Computed values

Compound, Symmetry, System, Functional, ΔE_sub [eV]
Al₃PtRu₂, Cmmm, "nickel substitutional on aluminum (NiAl) (14-fold site), on 1 of 12 sublattice sites", r2SCAN, 2.4